First-principles data

Na2Ta4O11 in R-3c, interstitial H by HSE06 → (+/-) CTL above the VBM 4.23 eV, (+/-) CTL below the CBM 0.79 eV
tetragonal zirconium silicate in I41/amd, Y_Zr by HSE06 → (+/0) CTL above the VBM 0.04 eV, donor ionization energy (+/0) 6.41 eV, acceptor ionization energy (0/-) 0.29 eV, (0/-) CTL below the CBM 6.17 eV
α-Al2O3 in R-3c, Li on Al's site by r²SCAN (remark: the host may rearrange around Li_Al(+1)) → (+/0) CTL above the VBM 0.03 eV
tetragonal NaLi3SiO4 in I41/a, Tm_Na by HSE06 (remark: further charges may be stable; 4f levels left out) → (2+/+) CTL above the VBM 5.16 eV, (2+/+) CTL below the CBM 1.31 eV, (+/0) CTL above the VBM 5.66 eV, donor ionization energy (+/0) 0.82 eV